| Formula | System | Method | Remark | Result |
|---|---|---|---|---|
| H-covered Si(001)-2×1, with its top two layers of Ge | reaction H* + H* → H2(g) (recombinative desorption; both atoms leave one Ge atom) with both atoms from the first of two neighbouring top atoms that aren't dimerised (GeH-H and GeH-H), 2.36 nm² cell | HSE06-D3(BJ)//r2SCAN+rVV10 | not checked against measurements | reaction energy (to the separated products) 0.89 eV; reaction energy (to the adsorbed products, before desorption) 1.03 eV |
| the reaction CH3CH2I* → C2H5* + I* on Ir(111) | - | rev-vdW-DF2 | not checked against measurements | reaction energy (each species adsorbed separately) -1.28 eV |
| the reaction CH2C(O)NC* → CHC(O)NC* + H* on Ru(10-15) | - | r2SCAN+rVV10//rev-vdW-DF2 | not checked against measurements | reaction energy (each species adsorbed separately) 0.17 eV |
| methylated amorphous SiO2 (a model of SiOCH), with 2.8 Si-CH3 and 1.4 OH per nm² | reaction [CHO2]* + Ru(EtCp)2 → EtCp* + [CHO2]Ru(EtCp) (Ru(EtCp)2 = bis(ethylcyclopentadienyl)ruthenium) at a full inhibitor layer of HCOOH (bound by HCOOH + OH* → CHO2* + H2O; 1.4 per nm²), less one molecule per cell,, 1.45 nm² cell | HSE06-D3(BJ)//r2SCAN+rVV10 | not checked against measurements; one patch of a glass that a learned potential made; the slab may have a lower form | reaction energy (from the separated reactants to the adsorbed products) 1.96 eV; reaction energy (from the separated reactants to the separated products) 2.93 eV |
| the reaction SiCl2CH3* → SiClCH3* + Cl* on Cu(111) | - | RPBE//rev-vdW-DF2 | not checked against measurements | reaction energy (each species adsorbed separately) 0.13 eV |
| the reaction Si2H6* + Cl* → SiH3SiH2* + HCl* on Si-terminated IrSi(011) (axes b < a < c) | - | r2SCAN+rVV10//rev-vdW-DF2 | not checked against measurements; an adsorbate has partly split | reaction energy (each species adsorbed separately) -0.83 eV |
| amorphous SiCN:H with a hydrogen content of 39 at.% (simulation cell Si36N22C28H54) | reaction Si-H + HCl → Si-Cl + H2 of one molecule with one Si-H bond, for a representative 1.49 Å bond between the Si under attack (bound to 1 H, 2 N, 1 C) and the leaving-group H (bound to 1 Si) | r2SCAN+rVV10 | this method missed its lab check on reaction energies; the glass is a bond-switching model | reaction energy (from the free gas and the empty glass, with the by-product removed to the gas, negative if favourable) -0.93 eV |
| surface reaction hfac(ads) + NH3(ads) → Hhfac(ads) + NH2(ads) on Rh(211) | Hhfac: hexafluoroacetylacetone (enol), hfac: hexafluoroacetylacetonate | r2SCAN+rVV10//rev-vdW-DF2 | not checked against measurements; the slab's lower magnetic state isn't used | reaction energy (each species adsorbed separately) -0.17 eV |